rev-vdW-DF2 run on reaction Ti(CH2)(CH3)Cp2* → Ti(CH3)Cp2* + CH2* on Al-terminated Al3Ti(110) (remark: this method puts whole depositions too far uphill) finished: reaction energy with each species adsorbed separately = -0.02 eV
r2SCAN ΔSCF on r2SCAN+rVV10 geometries run on (0001) face of beta-Si3N4 bearing 6.0 NH2 and 6.0 NH species per square nanometre, surface N atom (bonded to 2 Si, and to Al of the adsorbate; 1.4 Å below the adsorbate-free surface's top heavy atom) beside the adsorbed product of the step N-H* + AlEt3 → N-AlEt2* + C2H6, coverage 0.67 per nm² (remark: its lab check passed, but had no case like this; the product may have lower forms) finished: EB(N 1s) (adsorbate-free surface E_vac = 0, calibrated to one experimental line) = 399.82 eV, ΔEB(N 1s) relative to the substrate line = -0.60 eV, initial-state contribution to the N 1s core-level shift relative to the substrate peak = -0.62 eV, final-state (screening) contribution to the N 1s binding energy shift from the substrate line = 0.02 eV
HSE run on sapphire (Al2O3), Cd_Al center, charge -1 finished: minimum principal value of the onsite force-constant tensor Φii of the cadmium atom = 11.9 eV/Å², middle eigenvalue of the on-site force-constant matrix of Cd = 25.3 eV/Å², maximum principal value of the onsite force-constant tensor Φii of the cadmium atom = 25.3 eV/Å²
PBE0-D3(BJ)//ωB97X-D3(BJ) run on CH2CHO → HCO + CH2 (gas phase), parent molecule: vinoxy radical (remark: not checked against measurements) finished: bond dissociation energy at 0 K = 4.30 eV